Compound & Functional & Valence offset (film less substrate) [eV] & Conduction offset (film less substrate) [eV] \\
\hline
cubic LiI(110)/cubic ZnTe(110), lattice match 2 & r2SCAN+rVV10 with HSE06 band edges & -1.40 & 1.53 \\
cubic RuTe$_2$(100)/trigonal HfSe$_2$(0001) & r2SCAN+rVV10 with HSE06 band edges & -0.0187 & -0.317 \\